Calculations on Sc substituting for one Ta atom at a depth of 4.0 Å in Al-terminated Al3Ta(110) with rev-vdW-DF2 yield a height of Sc above the clean surface's top atoms of -3.93 Å, a displacement of Sc from the lattice site of 0.04 Å, a distance from Sc to the nearest Al of 2.74 Å, a Bader charge of Sc of 1.07 e and a largest displacement of a host atom of 0.12 Å.
Calculations on an O atom (bonded to 2 In and 1 Zn; 2.73 Å from the defect) at an O vacancy holding two H (charge 0; as two H on metals; the missing O was bonded to 3 In and 1 Zn; nearest metals In at 2.0 Å, Zn at 2.1 Å, In at 2.2 Å, In at 2.3 Å and Zn at 3.6 Å) in amorphous indium gallium zinc oxide with an atomic ratio of In:Ga:Zn = 2:1:2 with r2SCAN (remark: such values missed their lab check; a learned potential made the glass) yield a quadrupole coupling C_Q of ¹⁷O of 2.92 MHz and a field-gradient asymmetry η of 0.47.
Calculations on a single F atom inserted into amorphous Ru70Ta30 (in one cell, at the most stable site, with nearby atoms Ta 2.16, Ta 2.20, Ta 2.24, Ru 2.29 Å away, without zero-point energy) with PBEsol on rescaled r2SCAN geometries (remark: not checked against measurements; the glass itself settled at a site, which makes this unsure; a most stable site has a host atom moved to another place, and a lower one may have been missed; a learned potential made the glass) yield a solution energy at the most stable site (per atom, from F2 gas) of -1.27 eV.
With r2SCAN+rVV10, we obtain for one CO molecule in amorphous As2Se3 (at one cell's lowest site, centred 2.67 Å from the nearest atom of the undisturbed glass, closest contact C to Se 3.16 Å) (remark: not checked against measurements; a learned potential made the glass) a solution energy (from the free gas, negative if bound) of -0.10 eV and a zero-point correction to the solution energy of 0.03 eV.
Calculations on an H atom (neighbours In at 1.90 Å (which has 5 O), In at 1.96 Å (4 O); nearest O at 2.46 and 2.52 Å) at interstitial H (charge -1; as H on metal; nearest metals In at 1.9 Å, In at 2.0 Å, In at 2.9 Å, In at 3.3 Å and In at 3.4 Å) in amorphous In2O3 with r2SCAN (remark: such values missed their lab check, which had only other elements; a learned potential made the glass; the structure isn't a minimum in HSE06; usually not the lowest form at this charge) yield a quadrupole coupling C_Q of ²H of 0.037 MHz and a field-gradient asymmetry η of 0.60.
With rev-vdW-DF2, we obtain for the SiF2I adsorbate on the Si/Ti-terminated Ti5Si3(0001) facet (remark: the program warned about an electronic state; some starts fell apart, so it may be short-lived) a net Bader charge on the adsorbate of -0.84 e, a work function change on adsorption (one adsorbate per 1.44 nm²) of 0.13 eV and a highest harmonic wavenumber of the adsorbate of 750 cm-1.
Calculations on Si-Si bond breaking in SiH(OH)-Si by HF/H3O⁺ in water, edge site, ten-atom Si cage with H termination, (100)-face cluster model (3 further explicit waters, etchant at 1 mol/L, its parts already together, a second alternative to the lowest path found, direct path with no adduct) with ωB97M-V/SMD//B3LYP-D4 (remark: this method missed its lab check) yield a Gibbs energy barrier at 25 °C (largest rise from the reactants or any minimum reached first) of 100.1 kJ/mol.
With r2SCAN, we obtain for nitrogen substituting for oxygen paired with tin substituting for zinc in zincite (ZnO) (charge +1, Cs symmetry, further mode above the host's phonon bands: the 2nd highest of 2, largest on an O with 1 Sn and 3 Zn as neighbours) a harmonic wavenumber of 604 cm-1.